Computed values

La₂Co₂NiPt [Pmma, #51], ordered Pmma structure with 100% unlike-atom pairs
functional: GAM
magnetic moment: 0.3 μB/atom

Fe₁₃Ge₃ [Pm3̄m, #221], uniaxial [110] strain of -1.5%
functional: r²SCAN
magnetic moment: 2.1 μB/atom

Mn₇Os [I4/mmm, #139]
functional: MS-B86bl
magnetic moment: 0.2 μB/atom

V₂Pd₃Au₃ [Fmmm, #69]
functional: optB88-vdW
magnetic moment: 0.7 μB/atom

MnFe₃Co₃ [Fmm2, #42], uniaxial ε_[010] = +2.4%, ε⊥ = 0
functional: HSE
magnetic moment: 2.6 μB/atom

Ba₃Mn₂O₃S₄ [P6₃, #173], with the lattice vectors of Ba₃V₂O₃S₄
functional: HSE
magnetic moment: 0.5 μB/atom

Ni₉InSn₂ [P4/mmm, #123]
functional: MS0
magnetic moment: 0.3 μB/atom

Fe₃Pd₃Pt₂Ni₂ [Pm, #6]
functional: optB88-vdW
magnetic moment: 1.1 μB/atom